{"formula": "CaAg₂S₂", "sg": "P-3m1, no. 164", "xc": "HSE06", "absorption edge at α = 10 μm⁻¹ [eV]": 3.694, "R at 589 nm [%]": 19.88, "refractive index n (λ = 589 nm)": 2.594, "imaginary refractive index (589 nm)": 0.181, "refractive index n (λ = 193 nm)": 2.505, "imaginary refractive index (193 nm)": 1.499}
{"formula": "YLiO2", "sg": "P63/mmc", "xc": "RS-DDH", "absorption edge at α = 10 μm⁻¹ [eV]": 6.596, "R at 589 nm [%]": 6.836, "refractive index n (λ = 589 nm)": 1.708, "imaginary refractive index (589 nm)": 0.000, "refractive index n (λ = 193 nm)": 2.104, "imaginary refractive index (193 nm)": 0.124}
{"formula": "chalcopyrite copper gallium selenide", "sg": "I-42d, no. 122", "case": "(110)-plane biaxial strain: +0.8%", "lab value": "unstrained CuGaSe2 (I-42d): refractive index = 2.74 (single crystal, at 2480 nm)", "xc": "PBEsol", "absorption edge at α = 10 μm⁻¹ [eV]": 1.454, "R at 589 nm [%]": 33.16, "refractive index n (λ = 589 nm)": 3.078, "imaginary refractive index (589 nm)": 1.338, "refractive index n (λ = 193 nm)": 2.036, "imaginary refractive index (193 nm)": 2.100}
{"formula": "K₂CaPbI₆", "sg": "Fm-3m, no. 225", "case": "same cell size and shape as K₂CaPbBr₆", "xc": "PBEsol", "absorption edge at α = 10 μm⁻¹ [eV]": 3.384, "R at 589 nm [%]": 17.94, "refractive index n (λ = 589 nm)": 2.469, "imaginary refractive index (589 nm)": 0.000, "refractive index n (λ = 193 nm)": 2.096, "imaginary refractive index (193 nm)": 2.018}